First-principles data

crystal & symmetry & case & method & result & lab value \\
\hline
rock-salt calcium sulfide & - & -1.2% biaxial strain in the (111) plane & GGA-PBE & theoretical smallest direct gap 3.107 eV & unstrained CaS (NaCl type, Fm-3m): smallest direct gap 5.34 eV (single crystal, 2 K, direct gap at X point) \\
HfZrSe4 & Cmmm & - & PET-OMAD-S (machine-learned potential) & formation energy from the elements -1.19 eV per atom & - \\